eta-TiNi3 (space group P63/mmc), at 300 K
functional: r2SCAN
frequency below which phonons contribute 50% of κ_L: 131 cm-1
frequency below which phonons contribute 90% of κ_L: 214 cm-1

alpha-TeO2 (space group P41212)
functional: r2SCAN
(s11 + s12) at T = 0 K: 11.4 1/TPa
compliance coefficient S13 (0 K): -2.24 1/TPa
compliance coefficient S33 (0 K): 12.3 1/TPa